Simulation summary

At the DFT-PBEsol level, CaTiSeO6 (space group P312) (on the lattice of CaGeSeO6) shows a stiffness matrix element C33 of 144.8 GPa, a stiffness matrix element C44 of 47.68 GPa, a Voigt-Reuss-Hill Poisson ratio ν_VRH of 0.322, a longitudinal wave velocity of the polycrystalline aggregate of 6.970 km/s, a transverse sound velocity vt of the polycrystalline aggregate of 3.571 km/s and a Debye temperature (elastic) of 525.0 K.
At the hybrid DFT (HSE06) level, Al₄InIr₅ (space group P4/mmm, #123) shows a stiffness matrix element C33 of 360.1 GPa, a stiffness matrix element C44 of 105.6 GPa, a Voigt-Reuss-Hill Poisson ratio ν_VRH of 0.287, a longitudinal wave velocity of the polycrystalline aggregate of 5.290 km/s, a transverse sound velocity vt of the polycrystalline aggregate of 2.890 km/s and a Debye temperature (elastic) of 398.1 K.
According to HISS, Nb3Ru4Ti (space group I4/mmm) has a stiffness matrix element C33 of 369.9 GPa, a stiffness matrix element C44 of 96.13 GPa, a Voigt-Reuss-Hill Poisson ratio ν_VRH of 0.323, a longitudinal wave velocity of the polycrystalline aggregate of 6.412 km/s, a transverse sound velocity vt of the polycrystalline aggregate of 3.277 km/s and a Debye temperature (elastic) of 441.8 K.
According to hybrid DFT (HSE06), CsBrF2 (space group P63/mmc) (on the lattice of CsIF2) has a stiffness matrix element C33 of 19.35 GPa, a stiffness matrix element C44 of 0.84 GPa, a Voigt-Reuss-Hill Poisson ratio ν_VRH of 0.396, a longitudinal wave velocity of the polycrystalline aggregate of 1.990 km/s, a transverse sound velocity vt of the polycrystalline aggregate of 0.826 km/s and a Debye temperature (elastic) of 85.85 K.
At the DFT-PBEsol level, AsC₂InTa₄ (space group P6̄m2, #187) shows a stiffness matrix element C33 of 328.6 GPa, a stiffness matrix element C44 of 149.1 GPa, a Voigt-Reuss-Hill Poisson ratio ν_VRH of 0.262, a longitudinal wave velocity of the polycrystalline aggregate of 5.237 km/s, a transverse sound velocity vt of the polycrystalline aggregate of 2.976 km/s and a Debye temperature (elastic) of 402.6 K.
At the DFT (r2SCAN) level, Ag₂Al₈Ni₃Rh₃ (space group P4/mmm, #123) (keeping the Rh₃Ni₃Cu₂Al₈ lattice) shows a stiffness matrix element C33 of 277.2 GPa, a stiffness matrix element C44 of 127.4 GPa, a Voigt-Reuss-Hill Poisson ratio ν_VRH of 0.339, a longitudinal wave velocity of the polycrystalline aggregate of 6.557 km/s, a transverse sound velocity vt of the polycrystalline aggregate of 3.239 km/s and a Debye temperature (elastic) of 464.9 K.
According to DFT-PBEsol, Mg₂SnTe₃ (space group P3̄m1, #164) has a stiffness matrix element C33 of 78.05 GPa, a stiffness matrix element C44 of 33.68 GPa, a Voigt-Reuss-Hill Poisson ratio ν_VRH of 0.265, a longitudinal wave velocity of the polycrystalline aggregate of 3.922 km/s, a transverse sound velocity vt of the polycrystalline aggregate of 2.217 km/s and a Debye temperature (elastic) of 242.6 K.
At the DFT-PBEsol level, AlCo₂Ga₂ (space group P3̄m1, #164) shows a stiffness matrix element C33 of 344.0 GPa, a stiffness matrix element C44 of 63.81 GPa, a Voigt-Reuss-Hill Poisson ratio ν_VRH of 0.286, a longitudinal wave velocity of the polycrystalline aggregate of 5.992 km/s, a transverse sound velocity vt of the polycrystalline aggregate of 3.282 km/s and a Debye temperature (elastic) of 460.6 K.